Calculations on inverse Heusler Mn2CoSi (space group F-43m) with DFT (r2SCAN) yield a calculated band gap of 0.0 eV.

With GW (G₀W₀@HSE06), we obtain for BaHgS2 (space group Pmc2_1, orthorhombic) a calculated band gap of 2.4 eV.